DFT results

| Crystal | Case | Theory | Remark | Result |
|---|---|---|---|---|
| the reaction Mo(C6H6)(CO)* → Mo(C6H6)* + CO* on Mo(110) precovered with 8.0 O per nm² | 1.12 nm² cell | harmonic transition-state theory on rev-vdW-DF2 | this method missed its lab check on clean surfaces' barriers; the layer rearranges into a higher form than its reference, and a lower one may exist; the barrier may be too high, as the path starts above the reactants' lowest state | log10 k$_{fwd}$ (s⁻¹) at 200 °C 0.2; log10 k$_{fwd}$ (s⁻¹) at 300 °C 2.3; log10 k$_{fwd}$ (s⁻¹) at 400 °C 3.8 |
| BC* → B* + C* on the Ru(0001) surface | - | harmonic transition-state theory on r²SCAN+rVV10//rev-vdW-DF2 | the same calculation in rev-vdW-DF2 missed its lab check on barriers | log10 k$_{fwd}$ (s⁻¹) at 200 °C 3.5; log10 k$_{fwd}$ (s⁻¹) at 300 °C 5.1; log10 k$_{fwd}$ (s⁻¹) at 400 °C 6.3; log10 of the site-normalized backward rate constant in s⁻¹ at unit coverages, 300 °C 2.9 |